First-principles data

When a free-standing (100) film of 8 cation layers cut from rock salt (Fm-3m) MgO (2×2 cell, with 4 HF taken up on each face per 35 Å² cell) is calculated with r²SCAN+rVV10 (remark: not checked against measurements; it may have no barrier to the lower form; sensitive to the arrangement of H; only metastable), the average bond length in cation layer 1 from the surface with the higher vacuum level is 2.046 angstrom, the average bond length in cation layer 2 from the surface with the higher vacuum level is 2.076 angstrom, the average bond length in cation layer 3 from the surface with the higher vacuum level is 2.097 angstrom, the average bond length in cation layer 4 from the surface with the higher vacuum level is 2.093 angstrom, the average bond length in cation layer 5 from the surface with the higher vacuum level is 2.094 angstrom and the average bond length in cation layer 6 from the surface with the higher vacuum level is 2.095 angstrom.